DFT results

monoclinic Ca2 Fe1 Nb1 O6 (P21/c, no. 14) by r²SCAN+U → electrons per atom (filled shells, Fe 3d) 5.6, band centre from the valence band top (filled shells, Fe 3d) -5.55 eV, electrons per atom (filled shells, Nb 4d) 2.6, band centre from the valence band top (filled shells, Nb 4d) -3.76 eV, electrons per atom (filled shells, O 2p) 5.1, band centre from the valence band top (filled shells, O 2p) -2.26 eV
tetragonal B2 Co1 Ir1 Y1 (I-4m2, no. 119) by r2SCAN meta-GGA → electrons per atom (filled shells, B 2p) 2.5, band centre from the Fermi level (filled shells, B 2p) -3.95 eV
tetragonal Ge1 S2 (I-42d, no. 122) by r2SCAN meta-GGA → electrons per atom (filled shells, Ge 4s) 1.2, band centre from the valence band top (filled shells, Ge 4s) -9.75 eV, electrons per atom (filled shells, Ge 4p) 2.2, electrons per atom (filled shells, S 3p) 4.5, band centre from the valence band top (filled shells, S 3p) -2.04 eV
orthorhombic Al6 La3 Pt5 (Pmmn, no. 59) by r2SCAN meta-GGA → electrons per atom (filled shells, Al 3p) 2.1, band centre from the Fermi level (filled shells, Al 3p) -3.39 eV
monoclinic H2 Mn2 O6 S1 (C2/c, no. 15) by r²SCAN+U → electrons per atom (filled shells, Mn 3d) 5.2, band centre from the valence band top (filled shells, Mn 3d) -2.21 eV, electrons per atom (filled shells, H 1s) 0.3, band centre from the valence band top (filled shells, H 1s) -6.79 eV, electrons per atom (filled shells, S 3p) 1.2, band centre from the valence band top (filled shells, S 3p) -7.72 eV
tetragonal Cs1 H2 S2 Tl1 (I4/m, no. 87) by r²SCAN+rVV10 → electrons per atom (filled shells, Cs 5p) 5.9, band centre from the valence band top (filled shells, Cs 5p) -7.59 eV, electrons per atom (filled shells, Tl 6s) 1.9, band centre from the valence band top (filled shells, Tl 6s) -4.14 eV, electrons per atom (filled shells, Tl 6p) 1.0, electrons per atom (filled shells, H 1s) 0.5
triclinic C26H20B2Cl2N4O4 (P-1, no. 2) by r²SCAN+rVV10 → electrons per atom (filled shells, C 2p) 2.8, band centre from the valence band top (filled shells, C 2p) -4.68 eV, electrons per atom (filled shells, H 1s) 0.6, band centre from the valence band top (filled shells, H 1s) -5.70 eV, electrons per atom (filled shells, B 2p) 1.3, band centre from the valence band top (filled shells, B 2p) -4.32 eV
monoclinic Be1 C1 Si1 Th2 (P21/m, no. 11) by r2SCAN meta-GGA → electrons per atom (filled shells, Th 6d) 2.6, electrons per atom (filled shells, Th 5f) 0.5, band centre from the Fermi level (filled shells, Th 5f) -1.98 eV, electrons per atom (filled shells, Si 3p) 2.9, band centre from the Fermi level (filled shells, Si 3p) -2.30 eV, electrons per atom (filled shells, C 2p) 3.1
tetragonal Ga1 Zn2 Zr2 (P4/mbm, no. 127) by r2SCAN meta-GGA → electrons per atom (filled shells, Zr 4d) 3.3, band centre from the Fermi level (filled shells, Zr 4d) -1.89 eV, electrons per atom (filled shells, Zn 3d) 9.9, band centre from the Fermi level (filled shells, Zn 3d) -7.61 eV, electrons per atom (filled shells, Ga 4s) 1.3, band centre from the Fermi level (filled shells, Ga 4s) -7.09 eV
triclinic As2 F14 H2 Mg1 (P-1, no. 2) by r²SCAN+rVV10 → electrons per atom (filled shells, As 4s) 0.6, band centre from the valence band top (filled shells, As 4s) -8.47 eV, electrons per atom (filled shells, As 4p) 0.9, band centre from the valence band top (filled shells, As 4p) -4.59 eV, electrons per atom (filled shells, H 1s) 0.3, band centre from the valence band top (filled shells, H 1s) -5.85 eV
Na3VO4·3H2O (R3) by r2SCAN meta-GGA → electrons per atom (filled shells, V 3d) 3.0, band centre from the valence band top (filled shells, V 3d) -2.34 eV, electrons per atom (filled shells, O 2p) 5.0, band centre from the valence band top (filled shells, O 2p) -2.21 eV, electrons per atom (filled shells, H 1s) 0.4, band centre from the valence band top (filled shells, H 1s) -6.60 eV
tetragonal Nb5 Ru4 Si4 (I4/m, no. 87) by r2SCAN meta-GGA → electrons per atom (filled shells, Nb 4d) 4.3, band centre from the Fermi level (filled shells, Nb 4d) -2.53 eV, electrons per atom (filled shells, Ru 4d) 7.3, band centre from the Fermi level (filled shells, Ru 4d) -3.22 eV, electrons per atom (filled shells, Si 3p) 2.8, band centre from the Fermi level (filled shells, Si 3p) -3.91 eV
tetragonal Ga10 La2 Zn1 (I4/mmm, no. 139) by r2SCAN meta-GGA → electrons per atom (filled shells, La 5d) 2.0, band centre from the Fermi level (filled shells, La 5d) -3.03 eV, electrons per atom (filled shells, La 4f) 0.2, band centre from the Fermi level (filled shells, La 4f) -1.45 eV, electrons per atom (filled shells, Zn 3d) 9.9, band centre from the Fermi level (filled shells, Zn 3d) -8.24 eV
monoclinic Mo1 Ta2 Te6 (C2/m, no. 12) by r²SCAN+rVV10 → electrons per atom (filled shells, Te 5p) 4.2, band centre from the Fermi level (filled shells, Te 5p) -3.11 eV
Zr3PdPt2In3 (P-62m) by r2SCAN meta-GGA → electrons per atom (filled shells, In 5s) 1.1, band centre from the Fermi level (filled shells, In 5s) -6.63 eV, electrons per atom (filled shells, In 5p) 2.4, band centre from the Fermi level (filled shells, In 5p) -3.20 eV
rhombohedral F6 In2 Sn1 Zn1 (R-3, no. 148) by r2SCAN meta-GGA → electrons per atom (filled shells, Zn 3d) 10, band centre from the valence band top (filled shells, Zn 3d) -5.56 eV, electrons per atom (filled shells, In 5s) 1.5, band centre from the valence band top (filled shells, In 5s) -2.27 eV, electrons per atom (filled shells, In 5p) 0.7, band centre from the valence band top (filled shells, In 5p) -4.19 eV
monoclinic C10H16N2O4 (P21, no. 4) by r²SCAN+rVV10 → electrons per atom (filled shells, N 2p) 2.6, band centre from the valence band top (filled shells, N 2p) -7.39 eV
monoclinic In7 La3 Zn4 (C2/m, no. 12) by r2SCAN meta-GGA → electrons per atom (filled shells, La 5d) 2.4, band centre from the Fermi level (filled shells, La 5d) -2.08 eV, electrons per atom (filled shells, La 4f) 0.1, band centre from the Fermi level (filled shells, La 4f) -1.44 eV, electrons per atom (filled shells, Zn 3d) 9.9, band centre from the Fermi level (filled shells, Zn 3d) -7.61 eV
Ti4AuGeN2 (P-6m2) by r2SCAN meta-GGA → electrons per atom (filled shells, Ti 3d) 2.7, band centre from the Fermi level (filled shells, Ti 3d) -2.81 eV, electrons per atom (filled shells, Au 5d) 9.6, band centre from the Fermi level (filled shells, Au 5d) -4.93 eV, electrons per atom (filled shells, Ge 4s) 1.5, band centre from the Fermi level (filled shells, Ge 4s) -9.20 eV
cubic Al1 Co1 Ni1 V1 (F-43m, no. 216) by r2SCAN meta-GGA → electrons per atom (filled shells, V 3d) 4.0, band centre from the Fermi level (filled shells, V 3d) -2.25 eV, electrons per atom (filled shells, Co 3d) 7.9, band centre from the Fermi level (filled shells, Co 3d) -2.64 eV, electrons per atom (filled shells, Ni 3d) 8.8, band centre from the Fermi level (filled shells, Ni 3d) -3.07 eV
Ba2Pt4AuGe3 (P-4m2) by r2SCAN meta-GGA → electrons per atom (filled shells, Ge 4s) 1.6, band centre from the Fermi level (filled shells, Ge 4s) -8.80 eV, electrons per atom (filled shells, Ge 4p) 3.0, band centre from the Fermi level (filled shells, Ge 4p) -3.57 eV
monoclinic As2 Ba1 O8 Zn2 (P21/c, no. 14) by r2SCAN meta-GGA → electrons per atom (filled shells, Ba 5p) 5.9, band centre from the valence band top (filled shells, Ba 5p) -10.08 eV, electrons per atom (filled shells, Zn 3d) 9.9, band centre from the valence band top (filled shells, Zn 3d) -3.66 eV, electrons per atom (filled shells, As 4s) 0.5, band centre from the valence band top (filled shells, As 4s) -8.19 eV
C14 Laves phase ZrFe2 by r2SCAN meta-GGA → electrons per atom (filled shells, Zr 4d) 3.2, band centre from the Fermi level (filled shells, Zr 4d) -2.28 eV, electrons per atom (filled shells, Fe 3d) 6.7, band centre from the Fermi level (filled shells, Fe 3d) -2.57 eV
Yb4AmO(BO3)3 (Cm) by r2SCAN meta-GGA → electrons per atom (filled shells, Am 5f) 6.7, band centre from the Fermi level (filled shells, Am 5f) -0.54 eV, electrons per atom (filled shells, B 2p) 1.1, band centre from the Fermi level (filled shells, B 2p) -8.57 eV, electrons per atom (filled shells, O 2p) 4.9, band centre from the Fermi level (filled shells, O 2p) -6.72 eV